Calculated properties

| Compound | Symmetry | Case | Method | Remark | Equilibrium activation energy of diffusion by Mo vacancies, from its most stable site (Mo-rich) [eV] | Equilibrium activation energy of diffusion by Mo vacancies, from its most stable site (Si-rich) [eV] |
|---|---|---|---|---|---|---|
| Mo3Si (trimolybdenum silicide) | Pm-3n | La impurity, Δμ_i ≤ 0 and vacancy E_f ≥ 0 as the only bounds on the rich limits, no limits from other compounds | r2SCAN meta-GGA | this method missed its lab check | 4.05 | 3.60 |